With HSE06 hybrid DFT, we obtain for VPd2Ag in P4/mmm, No. 123 a K0 of 156 GPa.

With r2SCAN meta-GGA, we obtain for Cd2Zn4S3Se3 in P3m1, No. 156 (-0.5% (10-10) biaxial strain) a strain energy of 0.393 meV atom⁻¹ and a mean in-plane normal stress in the tension-positive convention of -0.553 GPa.